Computed values

We ran r2SCAN on an O atom (bonded to 3 In at 2.01 to 2.19 Å) in amorphous In-Ga-Zn oxide (In:Ga:Zn = 3:1:1) (defect-free, quenched sample 8) (remark: such values missed their lab check; a learned potential made the glass) and found that its ¹⁷O quadrupole coupling C_Q (eQV_zz/h) is 6.24 MHz and its EFG tensor asymmetry is 0.09.
When I-covered Ru(10-10) at a coverage of 1.1 I atoms/nm², starting from the clean surface (lateral cell area of 0.92 nm²) is calculated with r2SCAN+rVV10 (remark: r2SCAN+rVV10's magnetism here may be an artefact), the nbb,broken per simulation cell is 0.